DFT results

HSE06-D3(BJ)//r2SCAN+rVV10 gives the reaction Si-H* + MoOF4 → Si-(MoOF4·H)* on Si(100) (2×1) reconstructed surface with every dimer atom capped by one H (lateral cell area: 1.18 nm²) (remark: r2SCAN+rVV10 missed its lab check on barriers; an electron probably moves on adsorption; its electronic state is in doubt) an energy barrier with respect to the adsorbed state of 1.28 eV.

rev-vdW-DF2//r2SCAN+rVV10 gives the etch step (*O)2SiF2 + H2O(g) + H2O(g) → (*O)SiF2(OH) + *OH + H2O(g) (H2O breaking the Si-O back bond, with a second H2O as the proton's relay; once the site has reacted with 1 HF) on α-cristobalite SiO2(101) with 4.9 single silanols per nm² (1.63 nm² cell) (remark: r2SCAN+rVV10 missed its lab check on barriers; a higher saddle may lie on the way; the saddle covers only a later part of the step; the saddle covers only part of the step) a reaction barrier measured from the adsorbed initial state of 0.89 eV, a barrier height relative to the separated reactants of -0.44 eV, a reverse activation barrier with respect to the adsorbed final state of 0.29 eV and an effective barrier (largest energy rise from an earlier to a later state along the pathway, including desorption) of 1.18 eV.